First-principles data

## V_O + H near the interface of o-Hf₀.₅Zr₀.₅O₂(100) on amorphous SiO₂, in orthorhombic Hf₀.₅Zr₀.₅O₂, 1.8 Å from interface 1
TASK results
remark: one site in one model; the same calculation in HSE06 missed its lab check
Fermi energy, from the orthorhombic Hf₀.₅Zr₀.₅O₂ VBM, at which charge states +1 and -1 are equally stable: 4.32 eV

## an O vacancy with added N near the interface of orthorhombic Hf0.5Zr0.5O2(100) on amorphous Al2O3, 0.0 Å into the amorphous Al2O3 from interface 1
hybrid DFT (HSE06) results
remark: one site in one model; includes a wider rearrangement of the stack; this method missed its lab check
Fermi energy, from the orthorhombic Hf₀.₅Zr₀.₅O₂ VBM, at which charge states +4 and +2 are equally stable: 1.64 eV